DFT results

non-crystalline InGaZnO₄ formed by cooling at 3 kelvin per picosecond, Ga atom (bonded to 4 O at 1.82 to 1.86 Å), non-defective cell, melt-quench realization 5
functional: DFT (r2SCAN)
remark: such values missed their lab check; a learned potential made the glass
⁷¹Ga C_Q: 5.8 MHz
quadrupolar asymmetry parameter ηQ: 0.71